Calculated properties

[HSE06@PBE] alpha-gallia(0001) surface, 6.8 Å film: ionisation energy = 8.4 eV
[r2SCAN+D3(BJ)-ATM] LuNbSe4 in P-6m2, Mo-for-Nb substitution (Mo_Nb), under -1% of biaxial strain in the (0001) plane, 1 in 4 (remark: doubtful): near-Fermi-level density of states (DOS, window half-width ≈ 0.4 eV) = 0.701 states/eV per atom
[PBE+D3(BJ)] ordered In0.5Ga0.5Se in P6_3mc, 2D sheet, 3 layers: average nearest-neighbor distance ⟨dNN⟩ = 2.572 angstrom, thickness t measured between outermost atomic centres = 21.54 angstrom, average interlayer spacing = 8.204 angstrom
[SCAN] ordered W0.5Mo0.5SSe in Cm, 2D sheet, 1 layer (remark: doubtful): ionisation energy = 5.4 eV
[PBEsol] CuPt-type GaAs0.5Sb0.5(11-20) surface, 8.3 Å film: calculated Eg (direct) = 0.940 eV [lab value: bulk GaAs0.5Sb0.5 (alloy, F-43m): band gap = 0.81 eV]
[PBE] ScS in R-3m, Cl substituting for S, under +3% of biaxial strain in the (111) plane, 1 in 16: near-Fermi-level density of states (DOS, window half-width ≈ 0.4 eV) = 0.578 states/eV per atom
[LDA] C38-type manganese aluminum germanide(100) surface, 5.8 Å film: near-Fermi-level density of states (DOS, window half-width ≈ 0.2 eV) = 0.797 states/eV per atom, spin polarization ratio near the Fermi energy = -23.89 %, highest spin moment of any atom = 2.264 μB
[PBE] zinc-blende GaP in F-43m, (110) surface, 5.8 Å film: γ_surf = 0.8 J m⁻² [lab value: surface energy = 1.9 J/m² (zinc-blende, (110) face)]
[HSE06@PBE] CdZnS2 in P3m1, neutral Zn interstitial, 36-atom cell: calculated E_gap (HOMO-LUMO) = 1.423 eV
[PET-OMat-S (machine-learned potential)] In2AlP2Sb in I-4m2, Ge substituting for In, 1 in 10: substitution energy E_sub = 0.6 eV
[MACE-MPA-0 (machine-learned potential)] ordered Mg0.25Cd0.25Zn0.5Te(010) surface in Cm, 6.6 Å film: γ_surf = 0.2 J m⁻²
[r²SCAN] ordered InP0.25As0.5Sb0.25 in P3m1: a-axis length = 4.351 angstrom, length of lattice vector c = 14.35 angstrom
[LDA] Na4MgTe2Cl2 in I4/mmm: cell volume per atom = 24 Å³/atom
[PBEsol] lithium calcium germanate(100) surface in I-42m, 12.8 Å film: conduction band minimum below the vacuum level = 3.5 eV
[PBEsol] BaTi2As2O in P4/mmm, Cl-for-O substitution (Cl_O), 1 in 4: a-axis length = 4.082 angstrom, length of lattice vector c = 7.210 angstrom, average distance from the impurity site to the 4 nearest atoms = 2.357 angstrom, volumetric strain based on volume per atom = 3.398 %
[PBEsol] titanium(III) oxyfluoride(0001) surface in R-3m, 11.5 Å film: average nearest-neighbor distance ⟨dNN⟩ = 2.087 angstrom, geometric slab thickness excluding atomic radii = 10.34 angstrom, minimum interatomic distance = 1.992 angstrom